According to r²SCAN+rVV10, HfO2:(Al,V) in the polar Pca2₁ phase, on 3.12% and 3.12% of cation sites respectively (σ = 0, single SQS configuration, Hf30AlVO64) has a mean net Bader charge of Al of 2.60 e, a mean net Bader charge of Hf of 2.73 e, a mean net Bader charge of V of 2.36 e and a mean net Bader charge of O of -1.36 e. According to r²SCAN+rVV10, wurtzite Al0.75Sc0.25N with Zn on 4.17% of the cation sites and O on 4.17% of the anion sites (stress-free, one quasi-random Al34Sc12Zn2N46O2 cell) has a mean net Bader charge of Al of 2.50 e, a mean net Bader charge of Sc of 1.89 e, a mean net Bader charge of Zn of 1.09 e, a mean net Bader charge of N of -2.32 e and a mean net Bader charge of O of -1.57 e. At the r²SCAN+rVV10 level, wz-Al0.67Sc0.33N with a cation-site B concentration of 2.08% (σ = 0, single SQS configuration, Al31Sc16BN48) shows a mean net Bader charge of Al of 2.49 e, a mean net Bader charge of Sc of 1.88 e, a mean net Bader charge of B of 2.24 e and a mean net Bader charge of N of -2.28 e. At the r²SCAN+rVV10 level, rock-salt Al0.75Sc0.25N with 6.25% of the cations replaced by Be and 2.08% of the N atoms removed for charge neutrality (σ = 0, single SQS configuration, Al33Sc12Be3N47) shows a mean net Bader charge of Al of 2.52 e, a mean net Bader charge of Sc of 1.89 e, a mean net Bader charge of Be of 1.73 e and a mean net Bader charge of N of -2.37 e. According to r²SCAN+rVV10, wz-AlN with a cation-site La concentration of 16.7% ((0001) film, in-plane biaxial strain 0%, a single quasi-random Al40La8N48 configuration) has a mean net Bader charge of Al of 2.48 e, a mean net Bader charge of La of 1.81 e and a mean net Bader charge of N of -2.37 e. At the r²SCAN+rVV10 level, rock salt AlN with Sr on 4.17% of the cation sites and Sn on 4.17% of the cation sites (stress-free, one quasi-random Al44Sr2Sn2N48 cell) shows a mean net Bader charge of Al of 2.53 e, a mean net Bader charge of Sn of 2.26 e, a mean net Bader charge of Sr of 1.35 e and a mean net Bader charge of N of -2.47 e. At the r²SCAN+rVV10 level, wz-AlN with a cation-site Sc concentration of 16.7% ((0001) film, in-plane biaxial strain -1%, a single quasi-random Al40Sc8N48 configuration) shows a mean net Bader charge of Al of 2.50 e, a mean net Bader charge of Sc of 1.88 e and a mean net Bader charge of N of -2.40 e. At the r²SCAN+rVV10 level, wurtzite Al0.67Sc0.33N with Ga on 16.7% of the cation sites ((0001) film at 0% biaxial strain, one quasi-random Al24Sc16Ga8N48 cell) shows a mean net Bader charge of Al of 2.49 e, a mean net Bader charge of Sc of 1.88 e, a mean net Bader charge of Ga of 1.64 e and a mean net Bader charge of N of -2.15 e. At the r²SCAN+rVV10 level, wz-AlN with a cation-site La concentration of 8.33% ((0001) film, in-plane biaxial strain -2%, a single quasi-random Al44La4N48 configuration) shows a mean net Bader charge of Al of 2.49 e, a mean net Bader charge of La of 1.79 e and a mean net Bader charge of N of -2.44 e. At the r²SCAN+rVV10 level, wz-AlN:Zn,Si with 25% Zn and 25% Si as percentages of all cation sites (σ = 0, single SQS configuration, Al24Zn12Si12N48) shows a mean net Bader charge of Al of 2.50 e, a mean net Bader charge of Zn of 1.12 e, a mean net Bader charge of Si of 3.15 e and a mean net Bader charge of N of -2.32 e. At the r²SCAN+rVV10 level, wz-AlN:Ca,Si with 16.7% Ca and 16.7% Si as percentages of all cation sites ((0001) film, in-plane biaxial strain 0%, a single quasi-random Al32Ca8Si8N48 configuration) shows a mean net Bader charge of Al of 2.49 e, a mean net Bader charge of Ca of 1.43 e, a mean net Bader charge of Si of 3.12 e and a mean net Bader charge of N of -2.42 e. At the r²SCAN+rVV10 level, Ca-V codoped zincblende AlN with 25% and 12.5% of the cations replaced, respectively (σ = 0, single SQS configuration, Al30Ca12V6N48) shows a mean net Bader charge of Al of 2.48 e, a mean net Bader charge of V of 1.96 e, a mean net Bader charge of Ca of 1.43 e and a mean net Bader charge of N of -2.15 e. According to r²SCAN+rVV10, wz-Al0.75Sc0.25N:Ca,Zr with 4.17% Ca and 4.17% Zr as percentages of all cation sites (σ = 0, single SQS configuration, Al32Sc12Zr2Ca2N48) has a mean net Bader charge of Al of 2.49 e, a mean net Bader charge of Zr of 2.29 e, a mean net Bader charge of Sc of 1.88 e, a mean net Bader charge of Ca of 1.43 e and a mean net Bader charge of N of -2.29 e. According to r²SCAN+rVV10, Hf-doped wurtzite Al0.75Sc0.25N with Hf on 6.25% of cation sites and charge-compensating vacancies on 2.08% of cation sites ((0001) film, in-plane biaxial strain -2%, a single quasi-random Al32Sc12Hf3N48 configuration) has a mean net Bader charge of Al of 2.50 e, a mean net Bader charge of Sc of 1.88 e, a mean net Bader charge of Hf of 2.35 e and a mean net Bader charge of N of -2.28 e. At the r²SCAN+rVV10 level, rock salt-type AlN:Mg,Si (12.5% Mg, 12.5% Si, relative to all cations) (σ = 0, single SQS configuration, Al36Mg6Si6N48) shows a mean net Bader charge of Al of 2.54 e, a mean net Bader charge of Si of 3.14 e, a mean net Bader charge of Mg of 1.71 e and a mean net Bader charge of N of -2.51 e. According to r²SCAN+rVV10, monoclinic HfO2 (P21/c) alloyed with Al and Ta at 6.25% and 6.25% of the metal sites, respectively (0% biaxial strain relative to the polar phase's (001) plane, lowest-energy orientation for this phase, one Hf28Al2Ta2O64 SQS cell) has a mean net Bader charge of Al of 2.60 e, a mean net Bader charge of Hf of 2.72 e, a mean net Bader charge of Ta of 3.04 e and a mean net Bader charge of O of -1.37 e. At the r²SCAN+rVV10 level, monoclinic ZrO2 (P21/c) alloyed with Al and V at 9.38% and 9.38% of the metal sites, respectively (σ = 0, single SQS configuration, Zr26Al3V3O64) shows a mean net Bader charge of Al of 2.59 e, a mean net Bader charge of Zr of 2.68 e, a mean net Bader charge of V of 2.35 e and a mean net Bader charge of O of -1.32 e. According to r²SCAN+rVV10, planar-constrained hexagonal h-AlN doped with Si on 12.5% of cation sites and charge-balanced by 4.17% cation vacancies (σ = 0, single SQS configuration, Al40Si6N48) has a mean net Bader charge of Al of 2.53 e, a mean net Bader charge of Si of 3.16 e and a mean net Bader charge of N of -2.50 e. At the r²SCAN+rVV10 level, cubic (B1) AlN with 8.33% cation-site Ca and 8.33% anion-site O substitution (σ = 0, single SQS configuration, Al44Ca4N44O4) shows a mean net Bader charge of Al of 2.54 e, a mean net Bader charge of Ca of 1.40 e, a mean net Bader charge of N of -2.51 e and a mean net Bader charge of O of -1.72 e. According to r²SCAN+rVV10, zinc blende Al0.83Sc0.17N with O on 6.25% of the anion sites and compensating vacancies on 2.08% of the cation sites (stress-free, one quasi-random Al39Sc8N45O3 cell) has a mean net Bader charge of Al of 2.49 e, a mean net Bader charge of Sc of 1.88 e, a mean net Bader charge of N of -2.39 e and a mean net Bader charge of O of -1.59 e. According to r²SCAN+rVV10, wz-AlN with a cation-site B concentration of 16.7% ((0001) film, in-plane biaxial strain +1%, a single quasi-random Al40B8N48 configuration) has a mean net Bader charge of Al of 2.50 e, a mean net Bader charge of B of 2.18 e and a mean net Bader charge of N of -2.44 e. According to r²SCAN+rVV10, In-substituted AlN in the layered hexagonal phase, kept flat, with In at 16.7% cation-site occupancy (epitaxially strained to the (0001) plane of the wurtzite phase at +3% biaxial strain, single Al40In8N48 SQS) has a mean net Bader charge of Al of 2.52 e, a mean net Bader charge of In of 1.65 e and a mean net Bader charge of N of -2.37 e. According to r²SCAN+rVV10, wurtzite Al0.67Sc0.33N with substitutional Mg (8.33% of cations) and substitutional O (8.33% of anions) (σ = 0, single SQS configuration, Al28Sc16Mg4N44O4) has a mean net Bader charge of Al of 2.49 e, a mean net Bader charge of Sc of 1.90 e, a mean net Bader charge of Mg of 1.71 e, a mean net Bader charge of N of -2.29 e and a mean net Bader charge of O of -1.56 e. At the r²SCAN+rVV10 level, wz-Al0.75Sc0.25N with a cation-site Y concentration of 16.7% ((0001) film, in-plane biaxial strain -2%, a single quasi-random Al28Sc12Y8N48 configuration) shows a mean net Bader charge of Al of 2.49 e, a mean net Bader charge of Y of 1.95 e, a mean net Bader charge of Sc of 1.87 e and a mean net Bader charge of N of -2.25 e. According to r²SCAN+rVV10, rock salt-type AlN:Li,Ti (4.17% Li, 8.33% Ti, relative to all cations) (σ = 0, single SQS configuration, Al42Ti4Li2N48) has a mean net Bader charge of Al of 2.54 e, a mean net Bader charge of Li of 0.88 e, a mean net Bader charge of Ti of 2.10 e and a mean net Bader charge of N of -2.44 e. According to r²SCAN+rVV10, ZB Al0.83Sc0.17N containing 16.7% indium (cation basis) (σ = 0, single SQS configuration, Al32Sc8In8N48) has a mean net Bader charge of Al of 2.49 e, a mean net Bader charge of Sc of 1.87 e, a mean net Bader charge of In of 1.50 e and a mean net Bader charge of N of -2.22 e. According to r²SCAN+rVV10, Yb-substituted AlN in the layered hexagonal phase, kept flat, with Yb at 8.33% cation-site occupancy (σ = 0, single SQS configuration, Al44Yb4N48) has a mean net Bader charge of Al of 2.52 e, a mean net Bader charge of Yb of 1.90 e and a mean net Bader charge of N of -2.47 e. At the r²SCAN+rVV10 level, ZB AlN containing 16.7% yttrium (cation basis) (σ = 0, single SQS configuration, Al40Y8N48) shows a mean net Bader charge of Al of 2.48 e, a mean net Bader charge of Y of 1.95 e and a mean net Bader charge of N of -2.39 e. According to r²SCAN+rVV10, wurtzite AlN with Sc on 25% of the cation sites ((0001) film at -1% biaxial strain, one quasi-random Al36Sc12N48 cell) has a mean net Bader charge of Al of 2.50 e, a mean net Bader charge of Sc of 1.88 e and a mean net Bader charge of N of -2.34 e. At the r²SCAN+rVV10 level, ZB Al0.75Sc0.25N containing 25% gallium (cation basis) (σ = 0, single SQS configuration, Al24Sc12Ga12N48) shows a mean net Bader charge of Al of 2.49 e, a mean net Bader charge of Sc of 1.87 e, a mean net Bader charge of Ga of 1.61 e and a mean net Bader charge of N of -2.11 e. At the r²SCAN+rVV10 level, wz-AlN:Sr,Si with 8.33% Sr and 8.33% Si as percentages of all cation sites (σ = 0, single SQS configuration, Al40Sr4Si4N48) shows a mean net Bader charge of Al of 2.49 e, a mean net Bader charge of Sr of 1.40 e, a mean net Bader charge of Si of 3.12 e and a mean net Bader charge of N of -2.45 e. At the r²SCAN+rVV10 level, Lu-substituted AlN in the layered hexagonal phase, kept flat, with Lu at 8.33% cation-site occupancy (epitaxially strained to the (0001) plane of the wurtzite phase at 0% biaxial strain, single Al44Lu4N48 SQS) shows a mean net Bader charge of Al of 2.52 e, a mean net Bader charge of Lu of 1.89 e and a mean net Bader charge of N of -2.47 e.